crystal	space group	system	theory	avg. surface energy γ$_s$ [J/m²]	mean direction-averaged surface stress (tensile positive) [N/m]
hexagonal YMgIn	P$\bar{6}$2m	(11$\bar{2}$1) facet, terminated by MgIn over Y and, on the other side, terminated by 2 In over 2 Y	r²SCAN	1.09	0.6
MoCo3Al2	P4/mmm	(001) surface, ending in Al over Co and, on the other side, ending in Co over Mo	r²SCAN	2.66	1.0
orthorhombic Sc$_9$Te$_2$	Cmc2$_1$	(021) facet, terminated by Sc over Sc and 3 Sc and, on the other side, terminated by 2 Sc over 2 Sc	r²SCAN	1.08	0.8
cubic Tb$_4$FeGa$_{12}$	Im$\bar{3}$m	(110) facet, terminated by half a plane of Ga over Tb$_2$Ga$_2$ and, on the other side, terminated by half a plane of Ga over 2 Ga and Tb$_2$FeGa$_2$	r²SCAN	1.24	0.7